Computed values

A C atom (in C5H9N2, which has no bond to the surface; bonded to 3 H and N; one of 2 alike) of reacted 1,3-dimethylimidazol-2-ylidene (turned into C5H9N2 (with H from the slab, with no bond to the surface)) on a-SiO2 (4.1 OH/nm²) (coverage 0.69 per nm²) was studied in r²SCAN on r²SCAN+rVV10 geometries (remark: one small patch, and a learned potential made the glass; the surface is metastable, as it has a lower form; other products may be lower), where its ground-state QTAIM charge of C equals 0.34 e, its Q_Bader of C (final state, incl. core-hole charge) equals -0.72 e, its Bader electron gain ΔN of the adsorbate in response to core ionization (overestimates the transferred charge) equals 0.07 and its spread of the C 1s initial-state shifts across like atoms (highest minus lowest) equals 0.20 eV.